a (100)-oriented Sn3Ag2Se8 surface in C2/m, no. 12 (film thickness 12.5 Å) was studied in r²SCAN, where its surface energy equals -0.04 J/m².

Within HSE06, a neutral missing Se atom in Bi2PtSe in R-3m, no. 166 (28 atoms per supercell) is found to have a density of states within about 0.4 eV of the Fermi level of 0.423 states/eV per atom.